First-principles data

compound, symmetry, system, theory, result, measured
hafnium niobium titanium carbide Hf₂NbTi₃C₆, C2/m, "neutral C vacancy (next to 2 Hf, 1 Nb and 3 Ti), 24-atom supercell", PBEsol, density of states within about 0.4 eV of the Fermi level 0.267 states/eV per atom, -
intermetallic NiCuAl, I4mm, "Ga at the Al position, 1/9 substitution", PW91, density of states within about 0.4 eV of the Fermi level 0.432 states/eV per atom, -
yttrium indium nitride YInN₂, P4/mmm, -, PBEsol, density of states within about 0.4 eV of the Fermi level 0.043 states/eV per atom, -
CuAl2-type AgIn₂, -, "neutral N at an interstitial site, 24-atom supercell", PBE, density of states within about 0.4 eV of the Fermi level 0.396 states/eV per atom, -
CaMg9Co2, P6/mmm, -, LDA, density of states within about 0.4 eV of the Fermi level 0.696 states/eV per atom, -
hafnium niobium nitride Hf₅Nb₃N₈, P2/m, "neutral antisite Nb on the Hf sublattice (site 2 of 3), 32-atom supercell", revPBE, density of states within about 0.4 eV of the Fermi level 0.288 states/eV per atom, -
Zr6Co7Al16, Fm-3m, "neutral Co vacancy (site 1 of 2), 29-atom cell", PBEsol, density of states within about 0.4 eV of the Fermi level 0.730 states/eV per atom, -
tungsten ruthenium nitride WRuN, P4/nmm, "neutral W vacancy, 24-atom supercell", revTPSS, density of states within about 0.4 eV of the Fermi level 0.519 states/eV per atom, -
Ti₂HfCN₂, Imm2, "Zr at the Ti position (site 2 of 2), 1/10 substitution", PBEsol, density of states within about 0.4 eV of the Fermi level 0.331 states/eV per atom, -
chromium(III) nitride, I4/mmm, -, LDA, density of states within about 0.4 eV of the Fermi level 0.797 states/eV per atom; largest spin moment on one atom 1.541 μB, "CrN (phase not stated): ordered moment = 2.36 μB (for Cr, 4.2 K, low-temperature distorted phase, neutron diffraction)"
hafnium iron germanide HfFeGe, P31m, -, PBEsol, density of states within about 0.4 eV of the Fermi level 0.689 states/eV per atom, -
MnCoPd3Pt3, P-4m2, "Cu substituting for Pd (next to 4 Co, 4 Pd and 4 Pt), 16.7% Cu", PBE, density of states within about 0.4 eV of the Fermi level 1.059 states/eV per atom; spin polarisation near the Fermi level -29.12 %; net spin moment of the cell 14.4 μB; largest spin moment on one atom 3.639 μB, -